Simulation summary

compound; case; method; remark; result
the reaction Ir(CH2CHCH2)3* → Ir(CH2CHCH2)2(CH2CCH2)* + H* on Ir(111) precovered with 5.0 CH3C per nm²; 1.61 nm² cell; harmonic transition-state theory on optB88-vdW//rev-vdW-DF2; "the same calculation in rev-vdW-DF2 missed its lab check on clean surfaces' barriers; the barrier may be too low, as DFT didn't follow the whole path"; "log10 of the forward rate constant in s⁻¹ at 200 °C 10.0; log10 of the forward rate constant in s⁻¹ at 300 °C 10.5; log10 of the forward rate constant in s⁻¹ at 400 °C 11.0; log10(k_rev/s⁻¹) at 300 °C, per site at unit coverages -3.0"
the reaction RhCp(CO)2* → RhCp(CO)* + CO* on Rh(211) precovered with 7.9 NH per nm²; 1.78 nm² cell; harmonic transition-state theory on RPBE//rev-vdW-DF2; "an adsorbate's ring lies on the surface, and has nearly left its metal; the barrier may be too high, as the path starts above the reactants' lowest state; may be too fast, as any rise to the separated fragments isn't counted"; "log10 of the forward rate constant in s⁻¹ at 200 °C 5.0; log10 of the forward rate constant in s⁻¹ at 300 °C 6.3; log10 of the forward rate constant in s⁻¹ at 400 °C 7.3"
reaction Mo((CH₃)₃CN)2Cl₂* → Mo((CH₃)₃CN)2Cl* + Cl* on Mo(110) precovered with 24.0 B per nm²; cell cross-section 1.75 nm^2; harmonic transition-state theory on RPBE//rev-vdW-DF2; "an adsorbed state may be short-lived; the barrier may be far too high, as the path may not begin at the reactant's lowest pose; the search may have missed a lower arrangement of the layer; no saddle was found on the path; may be too fast, as any rise to the separated fragments isn't counted"; "log10 of the forward rate constant in s⁻¹ at 200 °C 9.1; log10 of the forward rate constant in s⁻¹ at 300 °C 10.3; log10 of the forward rate constant in s⁻¹ at 400 °C 11.1"
the reaction Ru(PhEt)(chd)* → Ru(cyclo[C(CH2CH2)CHCHCHCHCH])(chd)* + H* on Ru(10-15) precovered with 5.9 O per nm²; 1.69 nm² cell, PhEt: ethylbenzene, chd: 1,3-cyclohexadiene; harmonic transition-state theory on optB88-vdW//rev-vdW-DF2; "the same calculation in rev-vdW-DF2 missed its lab check on clean surfaces' barriers; a bond is so stretched that an adsorbate may be little more than its pieces; the layer rearranges into a higher form than its reference, and a lower one may exist; the search may have missed a lower arrangement of the layer; may be too fast, as any rise to the separated fragments isn't counted"; "log10 of the forward rate constant in s⁻¹ at 200 °C 5.6; log10 of the forward rate constant in s⁻¹ at 300 °C 6.8; log10 of the forward rate constant in s⁻¹ at 400 °C 7.6"
HBr* → Br* + H*, MoSi₂(110) (tetragonal polymorph), Mo/Si-terminated; -; harmonic transition-state theory on RPBE//rev-vdW-DF2; the saddle is mainly another motion than the bond's breaking; "log10 of the forward rate constant in s⁻¹ at 200 °C 12.7; log10 of the forward rate constant in s⁻¹ at 300 °C 12.8; log10 of the forward rate constant in s⁻¹ at 400 °C 12.8; log10(k_rev/s⁻¹) at 300 °C, per site at unit coverages 2.2; log10 of the probability of reaction per surface impingement from the gas at 300 °C -1.3"